Task: estimate the HSE result for Ga2 Ge1 Se6 [C2/c].
Answer: calculated band gap 2.35 eV

Task: estimate the r²SCAN result for Ag2 Sc3 Zn3 [P-62m].
Answer: PDOS(EF) of scandium 3d orbitals per eV per atom of Sc 1.33, PDOS(EF) of silver 4d orbitals per eV per atom of Ag 0.058 and PDOS(EF) of zinc 3d orbitals per eV per atom of Zn 0.009

Task: estimate the r²SCAN result for S5 Sr1 U2 [P2_1/c].
Answer: total spin magnetization with SOC 3.78 μB per formula unit

Task: estimate the r2SCAN+U result for Al2 Ca4 Mn2 O11 [Fmmm].
Answer: elastic constant C11 289 GPa, elastic constant C12 101 GPa, elastic constant C13 102 GPa, elastic constant C22 284 GPa, elastic constant C23 130 GPa and elastic constant C33 251 GPa